Task: estimate the hybrid DFT (HSE06) result for neutral Cu in an interstitial position in tetragonal Sr2MnSi2O7 (P-421m, tetragonal) (48-atom cell).
Answer: displacement d_max of the most displaced host atom 0.680 Å

Task: estimate the DFT (r2SCAN) result for a Hf substitutional on Sc (9-fold site) in orthorhombic Sc5Si2Sb (Fmmm, orthorhombic) (1 in 20).
Answer: cell parameter a 10.18 Å, b 10.24 Å, cell parameter along the c axis 12.68 Å, average distance from the dopant site to its 9 nearest neighbors 3.033 Å and per-atom volume change ΔV/V0 -0.577 %

Q: What does PET-OMat-S (machine-learned potential) give for hexagonal Ta3NbC2N2 (P-6m2, hexagonal)?
A: The incompressibility is 299 GPa.

Task: estimate the DFT-PBEsol result for orthorhombic MoPd2Ge3 (Pmc21, orthorhombic).
Answer: density of states within about 0.4 eV of the Fermi energy 0.301 states/eV per atom

Task: estimate the DFT-PBEsol result for Rb substituting for Ba in CsLi2BaBr5 (P4/mmm) (1 in 4).
Answer: substitutional energy 4.04 eV

Task: estimate the hybrid DFT (HSE06) result for the (311) facet of c-silicon (9.8 Å film, hydrogen-capped).
Answer: electron affinity χ 3.46 eV

Task: estimate the DFT (r2SCAN) result for a (001) slab of Au3Ag4 (about 12 Å thick, with Pd for the outermost Ag).
Answer: computed E_gap 0.00 eV

Q: What does HSE12 give for the (110) facet of tetragonal MnIr2Al3 (P4/mmm, tetragonal) (8.3 Å film)?
A: The computed E_gap is 0.00 eV.